DFT results

r²SCAN predicts that Mg substituting for In in CaInGaF6 in P312 (25% Mg) (remark: doubtful: the result may have an error that comes from the set-up or the analysis) has a max. atomic spin moment ms of 0.170 Bohr magnetons.